Computed values

Within r²SCAN+rVV10, near-interfacial V_O in model 2 of an amorphous SiO2/InGaZnO4 bilayer, both layers amorphous (1.8 Å into the amorphous SiO2 from interface 1, total charge 0, reaction: Si-Si + H2O → Si-OH + H-Si) (remark: one path at one site in one model; the bonds that change differ from those named; may include a change elsewhere in the stack; not checked against measurements) is found to have an energy change from the isolated neutral site and gaseous H2O to the initial state of -0.72 eV and a final-state energy on the reaction path, measured from the unreacted neutral site and isolated H2O of -3.00 eV.

one Ar atom on free-standing pristine monolayer InSe (at the transition state for passing through) was studied in r²SCAN+rVV10, where its out-of-plane distance from the sheet's midplane equals 2.01 angstrom, its Bader charge on Ar equals -0.11 e, its shortest distance between the guest Ar and the In atoms of the sheet equals 2.69 angstrom, its shortest distance between the guest Ar and the Se atoms of the sheet equals 2.80 angstrom, its in-plane dilation Δr of the opening, as the mean displacement of the closest atoms away from the guest equals 0.38 angstrom and its displacement of the most displaced sheet atom equals 0.44 angstrom.

Within TASK on r²SCAN geometries, 3C-SiC (F-43m) with Ge on 3.12% of the C sites (1.5×10²¹ cm⁻³) (periodic array of neutral dopants, at the undoped r2SCAN lattice, no spin-orbit coupling) (remark: not checked against measurements) is found to have a conduction band velocity renormalization v/v_undoped at the nominal Fermi level for one electron per dopant (corrected for Brillouin-zone folding) of 1, a spectral weight retained by the unfolded CB at the energy that one electron per dopant would fill it to of 90 %, a relative Ge weight in conduction-band states at the one-electron-per-dopant filling level of 2.7 % and a percentage contribution of the replaced atom to the undoped conduction band, at the level it would fill to if each dopant gave one electron of 0.9 %.

A surface Al atom (bonded to 4 O; 1.7 Å below the surface's top heavy atom; one of 7 alike) of α-Al2O3(0001) after hydroxylation, with 5.1 OH/nm² in terminal and 5.1 OH/nm² in bridging positions was studied in r²SCAN on r²SCAN+rVV10 geometries, where its Bader charge on Al in the ground state equals 2.48 e and its final-state Bader charge of Al, including the core-hole charge equals 2.97 e.

the aqueous cleavage of the Si-F bond of Si(OH)3-F by acid hydrolysis with H3O⁺ (3 further explicit waters, etchant at 1 mol/L, associative path) was studied in LC-ωPBE-D3(BJ)/SMD//B3LYP-D4 (remark: this method missed its lab check; probably too high, as the hydronium must stay beside the bond), where its activation free energy at 25 °C (largest rise from the reactants or any earlier minimum) equals 98.3 kJ/mol and its log10 of the Eyring rate constant per bond (s⁻¹) at 25 °C and 1 M etchant equals -4.4.

Within rev-vdW-DF2, *SiI3OH → *SiI2OH + *I on Mo3Si(110) (Si-terminated) (remark: not checked against measurements) is found to have a reaction energy with each species adsorbed separately of -0.52 eV.

the gas-phase dissociative electron attachment e⁻ + Mo(cod)(CO)3 → Mo(CO)3⁻ + cod (cod: 1,5-cyclooctadiene) was studied in B2GP-PLYP-D3(BJ)//ωB97X-D3(BJ) (remark: not checked against measurements), where its thermodynamic threshold energy at 0 K equals 1.24 eV.

Tetrakis(dimethylamido)hafnium adsorbed on a full inhibitor layer of bis(dimethylamino)dimethylsilane (bound by SiMe2(NMe2)2 + H* → SiC4H12N* + C2H7N; 2.1 per nm²) on amorphous SiO2 with 4.1 OH per nm² (1.45 nm² cell) was studied in optB88-vdW//r²SCAN+rVV10 (remark: not checked against measurements; one patch of a glass that a learned potential made; the slab has a lower form), where its ΔE_ads for the molecularly adsorbed state (negative = stable) equals -0.99 eV.

The etch step (*Si)2(*SiH)Si(OH) + HF(g) + H2O(g) → (*Si)(*SiH)SiF(OH) + *SiH + H2O(g) (HF breaking the Si-Si back bond, with H2O as the proton's relay) on Si(100)-(2×1), with one OH and one H on each dimer, and every OH on the same side of the row (1.18 nm² cell) was studied in HSE06-D3(BJ)//r²SCAN+rVV10 with a ωB97M-V cluster correction (remark: r2SCAN+rVV10 missed its lab check on barriers; a higher saddle may lie on the way), where its intrinsic activation energy (relative to the adsorbed reactant) equals 1.86 eV, its transition-state energy vs. reactants at infinite separation equals 0.54 eV and its energy barrier of the back reaction from the adsorbed products equals 2.06 eV.

Within transition-state theory on rev-vdW-DF2//r²SCAN+rVV10 (no better than guessing on published processes), the initial uptake of TaCl5 after the inhibitor aniline (100 Pa; a full layer wherever it stays) on bare Mo(110) vs. a-SiO2 (4.1 OH/nm²) (precursor supplied at 10 Pa) (remark: this method missed its lab check on sticking probabilities; first steps on ideal surfaces, not a film's selectivity; one patch of a glass that a learned potential made; the slab has a lower form; this approach missed its lab check on selectivity) is found to have a log10 of the uptake selectivity for Mo(110) over SiO2 (ratio of rates) at 250 °C of -7.8, a log10 of the uptake selectivity for Mo(110) over SiO2 (ratio of rates) at 400 °C of -6.6 and a log10 of the uptake selectivity for Mo(110) over SiO2 (ratio of rates) at 550 °C of -5.8.

the gas-phase reaction Sn(NMe2)4 + H2O → Sn(NMe2)3(OH) + HNMe2 was studied in ωB97M(2)//PBE0-D3(BJ) (remark: not checked against measurements; the reactants first form a complex; the barrier from the reactants' complex may be much higher), where its single-step enthalpy of the transition state relative to separated reactants at 298 K equals -2.0 kJ/mol.

Within ωB97M-V//r²SCAN+rVV10, Al(NMe2)3 adsorbed on β-Si3N4(0001) with 6.0 NH2 and 6.0 NH per nm² (molecular adsorbate, areal density 0.67 nm⁻²) (remark: not checked against measurements; counts from the monomer, though the vapour can be largely dimers) is found to have a binding energy to the surface (negative if bound) of -1.42 eV.